[PBEsol on r2SCAN geometries] titanium silicide Ti5Si3 (P63/mcm, No. 193), vacancy-mediated migration of Sb, starting from Sb on Ti's site and a vacancy of Ti, whose lowest pair has Sb moved to Si's site, rich limits set by the pure elements or spontaneous vacancies, ignoring other compounds (remark: the same calculation in r2SCAN missed its lab check; an upper bound; diffusion in real samples may be far faster): Ea for diffusion, equilibrium cv, Ti-rich = 4.99 eV, Ea for diffusion, equilibrium cv, Si-rich = 3.65 eV
[RPBE on r2SCAN geometries] ZrC (Fm-3m), Li migration by the vacancy mechanism, on Zr's site, paired with a vacancy of Zr, rich limits set by the pure elements or spontaneous vacancies, ignoring other compounds (remark: the same calculation in r2SCAN missed its lab check; diffusion in real samples may be far faster): Ea for diffusion, equilibrium cv, Zr-rich = 8.27 eV, Ea for diffusion, equilibrium cv, C-rich = 7.40 eV
[optB86b-vdW on r2SCAN geometries] zirconium nitride ZrN (Fm-3m, No. 225), vacancy-mediated migration of Rh, on N's site, paired with a vacancy of N, rich limits set by the pure elements or spontaneous vacancies, ignoring other compounds (remark: the same calculation in r2SCAN missed its lab check; diffusion in real samples may be far faster): Ea for diffusion, equilibrium cv, Zr-rich = 3.30 eV, Ea for diffusion, equilibrium cv, N-rich = 6.12 eV
[PBEsol on r2SCAN geometries] titanium silicide TiSi (Pnma, No. 62), vacancy-mediated migration of Ag, on Ti's site, paired with a vacancy of Ti, axes b < c < a, rich limits set by the pure elements or spontaneous vacancies, ignoring other compounds (remark: the same calculation in r2SCAN missed its lab check; diffusion in real samples may be far faster): Ea for diffusion, equilibrium cv, Ti-rich = 6.33 eV, Ea for diffusion, equilibrium cv, Si-rich = 4.63 eV
[optB86b-vdW on r2SCAN geometries] RhAl (Pm-3m), Sb migration by the vacancy mechanism, on Al's site, paired with a vacancy of Al, rich limits set by the pure elements or spontaneous vacancies, ignoring other compounds (remark: the same calculation in r2SCAN missed its lab check; an upper bound; diffusion in real samples may be far faster): Ea for diffusion, equilibrium cv, Rh-rich = 1.44 eV, Ea for diffusion, equilibrium cv, Al-rich = 3.17 eV
[DFT-r2SCAN] CoSi2 (Fm-3m), Zn migration by the vacancy mechanism, on Si's site, paired with a vacancy of Si, rich limits set by the pure elements or spontaneous vacancies, ignoring other compounds (remark: this method missed its lab check; a structure wasn't relaxed in its final electronic state; an upper bound; diffusion in real samples may be far faster): Ea for diffusion, equilibrium cv, Co-rich = 3.04 eV, Ea for diffusion, equilibrium cv, Si-rich = 3.66 eV
[optB86b-vdW on r2SCAN geometries] TiTaN2 (I41/amd), Sn migration by the vacancy mechanism, an ordered alloy, on N's site, paired with a vacancy of N (remark: the same calculation in r2SCAN missed its lab check; diffusion in real samples may be far faster): activation energy of diffusion with equilibrium vacancies, referenced to N2 = 3.97 eV
[PBEsol on r2SCAN geometries] Ru-Ti compound RuTi (Pm-3m, No. 221), vacancy-mediated migration of Hf, on Ti's site, paired with a vacancy of Ti, rich limits set by the pure elements or spontaneous vacancies, ignoring other compounds (remark: the same calculation in r2SCAN missed its lab check; diffusion in real samples may be far faster): Ea for diffusion, equilibrium cv, Ru-rich = 4.81 eV, Ea for diffusion, equilibrium cv, Ti-rich = 6.32 eV
[PBEsol on r2SCAN geometries] Mo-Al compound Mo3Al (Pm-3n, No. 223), vacancy-mediated migration of Na, on Mo's site, paired with a vacancy of Mo, rich limits set by the pure elements or spontaneous vacancies, ignoring other compounds (remark: the same calculation in r2SCAN missed its lab check; an upper bound; diffusion in real samples may be far faster): Ea for diffusion, equilibrium cv, Mo-rich = 5.86 eV, Ea for diffusion, equilibrium cv, Al-rich = 5.54 eV
[optB86b-vdW on r2SCAN geometries] iridium silicide IrSi (Pnma, No. 62), vacancy-mediated migration of vanadium, on Ir's site, paired with a vacancy of Ir, axes b < a < c, rich limits set by the pure elements or spontaneous vacancies, ignoring other compounds (remark: the same calculation in r2SCAN missed its lab check; an upper bound; diffusion in real samples may be far faster): Ea for diffusion, equilibrium cv, Ir-rich = 4.42 eV, Ea for diffusion, equilibrium cv, Si-rich = 3.12 eV
[optB86b-vdW on r2SCAN geometries] Ru-Al compound Ru2Al3 (I4/mmm, No. 139), vacancy-mediated migration of Be, on Ru's site, paired with a vacancy of Ru, rich limits set by the pure elements or spontaneous vacancies, ignoring other compounds (remark: the same calculation in r2SCAN missed its lab check; diffusion in real samples may be far faster): Ea for diffusion, equilibrium cv, Ru-rich = 4.93 eV, Ea for diffusion, equilibrium cv, Al-rich = 3.26 eV
[DFT-r2SCAN] MoC (P-6m2), Rh migration by the vacancy mechanism, on C's site, paired with a vacancy of C, rich limits set by the pure elements or spontaneous vacancies, ignoring other compounds (remark: this method missed its lab check; an upper bound; diffusion in real samples may be far faster): Ea for diffusion, equilibrium cv, Mo-rich = 3.58 eV, Ea for diffusion, equilibrium cv, C-rich = 4.01 eV
[DFT-r2SCAN] OsAl (Pm-3m), Ta migration by the vacancy mechanism, on Al's site, paired with a vacancy of Al, rich limits set by the pure elements or spontaneous vacancies, ignoring other compounds (remark: this method missed its lab check; diffusion in real samples may be far faster): Ea for diffusion, equilibrium cv, Os-rich = 7.44 eV, Ea for diffusion, equilibrium cv, Al-rich = 8.33 eV
[DFT-r2SCAN] MoP (P-6m2), Pt migration by the vacancy mechanism, on Mo's site, paired with a vacancy of Mo, rich limits set by the pure elements or spontaneous vacancies, ignoring other compounds (remark: this method missed its lab check; a structure wasn't relaxed in its final electronic state; a saddle isn't fully relaxed; an upper bound; diffusion in real samples may be far faster): Ea for diffusion, equilibrium cv, Mo-rich = 5.75 eV, Ea for diffusion, equilibrium cv, P-rich = 4.33 eV
[RPBE on r2SCAN geometries] Ru-Al compound RuAl (Pm-3m, No. 221), vacancy-mediated migration of Ta, starting from Ta on Ru's site and a vacancy of Ru, whose lowest pair has Ta moved to Al's site, rich limits set by the pure elements or spontaneous vacancies, ignoring other compounds (remark: the same calculation in r2SCAN missed its lab check; an upper bound; diffusion in real samples may be far faster): Ea for diffusion, equilibrium cv, Ru-rich = 3.53 eV, Ea for diffusion, equilibrium cv, Al-rich = 2.26 eV
[DFT-r2SCAN] Hf (P63/mmc, No. 194), vacancy-mediated migration of Mn, on Hf's site, paired with a vacancy of Hf (remark: this method missed its lab check on differences between solutes): activation energy of diffusion with equilibrium vacancies = 3.53 eV, activation energy of diffusion at a fixed vacancy concentration = 1.01 eV
[PBEsol on r2SCAN geometries] V2N (P-31m), Mo migration by the vacancy mechanism, on V's site, paired with a vacancy of V, rich limits set by the pure elements or spontaneous vacancies, ignoring other compounds (remark: the same calculation in r2SCAN missed its lab check; a lower path may be missing; diffusion in real samples may be far faster): Ea for diffusion, equilibrium cv, V-rich = 5.51 eV, Ea for diffusion, equilibrium cv, N-rich = 3.82 eV
[RPBE on r2SCAN geometries] hafnium carbide HfC (Fm-3m, No. 225), vacancy-mediated migration of Ta, on Hf's site, paired with a vacancy of Hf, rich limits set by the pure elements or spontaneous vacancies, ignoring other compounds (remark: the same calculation in r2SCAN missed its lab check; diffusion in real samples may be far faster): Ea for diffusion, equilibrium cv, Hf-rich = 13.26 eV, Ea for diffusion, equilibrium cv, C-rich = 12.14 eV
[RPBE on r2SCAN geometries] ruthenium silicide RuSi (Pm-3m, No. 221), vacancy-mediated migration of W, on Si's site, paired with a vacancy of Si, rich limits set by the pure elements or spontaneous vacancies, ignoring other compounds (remark: the same calculation in r2SCAN missed its lab check; may not be converged with the cell's size; an upper bound; diffusion in real samples may be far faster): Ea for diffusion, equilibrium cv, Ru-rich = 2.98 eV, Ea for diffusion, equilibrium cv, Si-rich = 3.45 eV
[PBEsol on r2SCAN geometries] Ti2AlC (P63/mmc), La migration by the vacancy mechanism, on Al's site, paired with a vacancy of Al (remark: the same calculation in r2SCAN missed its lab check; diffusion in real samples may be far faster): equilibrium-vacancy diffusion activation energy with μ_Al set to bulk Al = 3.35 eV
[PBEsol on r2SCAN geometries] niobium silicide NbSi2 (P6222, No. 180), vacancy-mediated migration of vanadium, on Nb's site, paired with a vacancy of Nb, rich limits set by the pure elements or spontaneous vacancies, ignoring other compounds (remark: the same calculation in r2SCAN missed its lab check; an upper bound; diffusion in real samples may be far faster): Ea for diffusion, equilibrium cv, Nb-rich = 8.71 eV, Ea for diffusion, equilibrium cv, Si-rich = 6.73 eV
[RPBE on r2SCAN geometries] W2C (P-31m), Y migration by the vacancy mechanism, on W's site, paired with a vacancy of W, rich limits set by the pure elements or spontaneous vacancies, ignoring other compounds (remark: the same calculation in r2SCAN missed its lab check; diffusion in real samples may be far faster): Ea for diffusion, equilibrium cv, W-rich = 4.21 eV, Ea for diffusion, equilibrium cv, C-rich = 4.16 eV
[PBEsol on r2SCAN geometries] Re (P63/mmc), Hf migration by the vacancy mechanism, on Re's site, paired with a vacancy of Re (remark: the same calculation in r2SCAN missed its lab check on differences between solutes): activation energy of diffusion with equilibrium vacancies = 4.72 eV, activation energy of diffusion at a fixed vacancy concentration = 1.22 eV
[PBEsol on r2SCAN geometries] W (Pm-3n, No. 223), vacancy-mediated migration of vanadium, on W's site, paired with a vacancy of W (remark: the same calculation in r2SCAN missed its lab check on differences between solutes): activation energy of diffusion with equilibrium vacancies = 6.47 eV, activation energy of diffusion at a fixed vacancy concentration = 2.71 eV